Computed values

| Crystal | Functional | Bandgap calculated with G0W0 [eV] |
|---|---|---|
| alpha-zinc(II) chloride | G0W0@r²SCAN | 6.81 |